DFT results

HSE06 gives a-GeSiSe (atomic ratio Ge:Si:Se = 19:7:74) (remark: a learned potential made the glass) a theoretical electronic band gap ignoring tail states of 2.48 eV. HSE06 predicts that amorphous Ge18Si15As11Se56 (remark: a learned potential made the glass) has a theoretical electronic band gap ignoring tail states of 2.28 eV. HSE06 predicts that a-GeSbSe (atomic ratio Ge:Sb:Se = 24:12:64) (remark: a learned potential made the glass) has a theoretical electronic band gap ignoring tail states of 2.18 eV. HSE06 predicts that a-GeAsSbSe (atomic ratio Ge:As:Sb:Se = 11.5:24:23:41.5) (remark: a learned potential made the glass) has a theoretical electronic band gap ignoring tail states of 1.74 eV. HSE06 predicts that a-GaSiTeSe (atomic ratio Ga:Si:Te:Se = 13:7:59.2:20.8) (remark: a learned potential made the glass) has a theoretical electronic band gap ignoring tail states of 1.37 eV. HSE06 gives a-GeSbSe (atomic ratio Ge:Sb:Se = 17:18:65) (remark: a learned potential made the glass) a theoretical electronic band gap ignoring tail states of 2.24 eV. r²SCAN+D3 predicts that a-GaGeAsTe (atomic ratio Ga:Ge:As:Te = 10:18:27:45) (remark: a learned potential made the glass) has a theoretical electronic band gap ignoring tail states of 1.09 eV. HSE06 gives a-GeSe (atomic ratio Ge:Se = 34:66) (remark: a learned potential made the glass) a theoretical electronic band gap ignoring tail states of 2.33 eV. HSE06 predicts that a-GaGeAsS (atomic ratio Ga:Ge:As:S = 10:8:27:55) (remark: a learned potential made the glass) has a theoretical electronic band gap ignoring tail states of 2.54 eV. HSE06 gives amorphous Sb20Ge12Ga6Se62 (remark: a learned potential made the glass) a theoretical electronic band gap ignoring tail states of 2.23 eV. r²SCAN+D3 predicts that a-GaSiSe (atomic ratio Ga:Si:Se = 7:10:83) (remark: a learned potential made the glass) has a theoretical electronic band gap ignoring tail states of 1.56 eV.